Simulation summary

When the gas-phase reaction [Ga(OMe)]2 → 2 Ga(OMe) is calculated with CCSD(T)//PBE0-D3(BJ) (remark: not checked against measurements), the dissociation enthalpy (T = 298 K) is 126.7 kJ mol⁻¹.
We ran PBEsol + Boltzmann transport with a constant mean free path on Ti2ReB2 (P4/mbm) (r2SCAN structure) (remark: the same calculation in r2SCAN missed its lab check; a component's sign depends on the scattering that is assumed; so anisotropic that a polycrystal's value can lie far from the mean) and found that its ordinary R_H (B ∥ a, B → 0, 295 K) is -0.100 ×10⁻¹⁰ m³/C, its low-field ordinary Hall coefficient R_H at 295 K for B ∥ c is 3.39 ×10⁻¹⁰ m³/C and its ordinary Hall effect (OHE) coefficient averaged over orientations at 295 K (weak field, negative for electrons) is 1.06 ×10⁻¹⁰ m³/C.
When substitutional Pt (Pt_Si) in Si (silicon) (charge +1, spin 1/2, about C3v symmetry, nucleus: Pt with 4 Si at 2.36 to 2.37 Å, part of the defect, 2.37 Å from the atom with the most spin) is calculated with DD-PBE0 on HSE06 geometries, the local spin population from Voronoi analysis is 0.187 electrons.
We ran rev-vdW-DF2 on the reaction MoCp(CO)(NO)* → Mo(CO)(NO)* + (Cp)* on Mo(321) (remark: the barrier may be too low, as DFT didn't follow the whole path; the saddle is mainly another motion than the bond's breaking) and found that its molybdenum-carbon distance in the activated complex (bond being broken) is 3.54 Å, its imaginary frequency of the transition state (magnitude, rigid slab) is 41 1/cm, its net Bader charge of the adsorbate at the transition state is -2.93 e and its zero-point energy contribution to the forward activation barrier is -0.17 eV.
We ran r2SCAN on an O atom (bonded to 2 In and 2 Ga at 1.89 to 2.26 Å) in amorphous indium gallium oxide with an atomic In:Ga ratio of 1:5 (defect-free, quenched sample 2) (remark: such values missed their lab check; a learned potential made the glass) and found that its oxygen-17 quadrupolar coupling C_Q is -2.22 MHz and its electric-field-gradient (EFG) asymmetry η is 0.24.
We ran PBEsol at r2SCAN's lattice on an O interstitial complexed with an O interstitial (O_i–O_i) in β-silicon nitride (charge -1, C1 symmetry) and found that its shortest O–Si bond length at the defect is 1.605 Å, its average O–Si bond length (2 bonds) for the defect O atom farther from its nearest Si is 1.681 Å and its N–N bond length at the defect is 1.361 Å.
We ran LAK with a full core hole on r2SCAN geometries on an O atom (neighbours In at 2.11 Å (which has 5 O), In at 2.26 Å (5 O), In at 2.26 Å (5 O), In at 2.62 Å (6 O); 2.75 Å from the defect) at an O vacancy (charge 0; the missing O was bonded to 3 In; nearest metals In at 1.5 Å, In at 2.0 Å, In at 2.3 Å, In at 3.4 Å and In at 3.6 Å) in amorphous In2O3 (remark: such values missed their lab check; a learned potential made the glass; it may ionize in a larger cell) and found that its shift in the O K-edge absorption threshold with respect to the same atom without the defect is -0.33 eV and its O K-edge absorption centroid shift relative to the same atom without the defect is 0.02 eV.
When Si at the Hf position (Si_Hf) in HfZrO4 (HZO) (Pc) (polar orthorhombic phase, Hf and Zr in alternate (001) planes, charge +1, spin 1/2, about C1 symmetry, nucleus: Zr with 7 O at 2.10 to 2.22 Å, 2.14 Å from the atom with the most spin) is calculated with DD-PBE0 on HSE06 geometries (remark: the isotropic part is numerically unsure by about 3 MHz; the isotropic part lacks core polarization), the ⁹¹Zr Fermi contact term A_iso is 8.01 MHz.